Computed values

According to r2SCAN + one-dimensional multiphonon theory with HSE06 coupling, C on O's site in HfO2 [Pca21] (on the O site with 4 Hf neighbours at a mean 2.18 Å, net spin 0 μB at charge +6 and 1 μB at charge +5, in a metastable form at charge +5) (remark: it has rearranged away from the named sites; one charge is never the lowest (negative U); an unsure charge correction; a lower structure may be missing; from an extrapolated curve; other routes probably dominate; such values missed their lab check badly, and real capture can be far faster) has an electron trapping cross-section at 300 K, direct multiphonon mechanism, trap charge +6 before capture of 1.9e-14 cm².
At the rev-vdW-DF2 level, the band of the antisymmetric N-C stretch of CH3 bonded to N (mixed with the rock of CH3 bonded to N; the 2nd highest in wavenumber of 3 such; one mode per cell) at the reacting site after the step Hf-O-H* + SiH(NMe2)3 → Hf-O-SiH(NMe2)2* + HNMe2 (earlier: HfCl4 binds at O-H and loses Cl as HCl, then H2O replaces the grafted group's Cl with OH, releasing HCl (three times)) on hydroxylated α-cristobalite SiO2(101) (single silanols, 4.9 OH/nm²) (in-plane cell area of 1.6 nm²) (remark: the product may have lower forms) shows an average bond length for the stretching mode of 1.478 Å.